First-principles data

Calculations on AlZr₆Sn (No. 187) (cell parameters taken from MgZr₆Sn) with HSE06 yield a DOS near EF (about ±0.2 eV) of 0.456 states/eV per atom. With PBEsol, we obtain for dicobalt nitride (No. 58) (shear strain of +5.4% between the [001] and [100] directions) a DOS near EF (about ±0.2 eV) of 0.879 states/eV per atom, an elastic strain energy of 9.314 meV atom⁻¹ and a τ of 6.242 GPa. With OFR2, we obtain for MgZr3N (Pmmm) a DOS near EF (about ±0.2 eV) of 0.563 states/eV per atom. Calculations on Cu3Au-type TiPt₃ (ε_[111] = -2%, uniaxial) with PBEsol yield a DOS near EF (about ±0.2 eV) of 0.432 states/eV per atom, an avg. Fermi velocity vF of 2.555 10⁵ m/s, an elastic strain energy of 7.528 meV atom⁻¹ and a uniaxial stress (tension positive) of -8.192 GPa.